{"formula": "Y2C electride (11-20) surface", "sg": "R-3m", "case": "10.7 Å thick", "xc": "r2SCAN+SOC", "remark": "doubtful: it includes the strain energy of another functional's geometry", "E_surf [J m⁻²]": 1.38}